At the r²SCAN+rVV10 level, the band of the antisymmetric deformation of CH3 bonded to Si (6 modes per cell) at the reacting site after the step O-H* + SiMe3(NMe2) → O-SiMe3* + HNMe2 on α-quartz SiO2(0001) with 9.7 geminal silanols per nm² (1.4 nm² cell) (remark: not checked against measurements; the product may have lower forms) shows a per-cell infrared absorption intensity for light polarized normal to the surface of 7.8 km/mol.